Compound, Space group, Method, Result, experiment
RbFe(SeO3)(SeO4), R-3m, HSE, electronic dielectric constant 3.10; optical index n 1.76; optical anisotropy Δn 0.234; sub-gap reflectivity R 0.076; electronic polarizability αe 17.2 Å³ per formula unit, -
Sr3Fe2O5, Cmmm, HSE, electronic dielectric constant 4.53; optical index n 2.13; optical anisotropy Δn 0.263; sub-gap reflectivity R 0.130; electronic polarizability αe 18.3 Å³ per formula unit, -
spinel Zr3N4, -, r²SCAN, electronic dielectric constant 8.93; ionic contribution to the dielectric constant 79.3; optical index n 2.99; optical anisotropy Δn 0.000; sub-gap reflectivity R 0.249; electronic polarizability αe 16.5 Å³ per formula unit, Zr3N4 (phase not stated): refractive index = 3.2
Cu2HgO4, I41/amd, r²SCAN, electronic dielectric constant 8.23; optical index n 2.87; optical anisotropy Δn 0.800; sub-gap reflectivity R 0.233; electronic polarizability αe 14.7 Å³ per formula unit; wavenumber of the highest-lying longitudinal polar phonon 671 cm^-1, -
CaGa2Te4, I422, r2SCAN and r2SCAN+rVV10, electronic dielectric constant 9.28; ionic contribution to the dielectric constant 7.36; optical index n 3.05; optical anisotropy Δn 0.503; sub-gap reflectivity R 0.256; electronic polarizability αe 37.9 Å³ per formula unit, -
IrSi3As2, P1, r²SCAN, electronic dielectric constant 17.1; ionic contribution to the dielectric constant 2.78; optical index n 4.13; optical anisotropy Δn 0.289; sub-gap reflectivity R 0.373; electronic polarizability αe 21.8 Å³ per formula unit, -
CdZnS2, P-4m2, HSE, electronic dielectric constant 5.18; optical index n 2.28; optical anisotropy Δn 0.020; sub-gap reflectivity R 0.152; electronic polarizability αe 12.4 Å³ per formula unit, -
Ni2GaS3, Cc, r2SCAN+U and PBEsol+U, electronic dielectric constant 10.4; ionic contribution to the dielectric constant 2.31; optical index n 3.22; optical anisotropy Δn 0.505; sub-gap reflectivity R 0.277; electronic polarizability αe 20.0 Å³ per formula unit, -